Computed values

- amorphous InGaZnO₄ cooled from the melt at 3 K/ps, O atom (bonded to 1 In, 1 Ga and 2 Zn; 2.91 Å from the defect) at interstitial H (charge -1; as H on metal; nearest metals Zn at 1.6 Å, Zn at 1.8 Å, Ga at 3.0 Å, Zn at 3.4 Å and Zn at 3.4 Å): HSE06 on r2SCAN geometries (remark: such values missed their lab check; a learned potential made the glass; usually not the lowest form at this charge; includes a lasting rearrangement of the glass) ¹⁷O NMR quadrupolar coupling parameter C_Q -2.94 MHz